Computed values

(0 0 1) Cu2Y3 surface (space group P4/mbm); DFT (r2SCAN); surface energy per unit area: 1.08 J m-2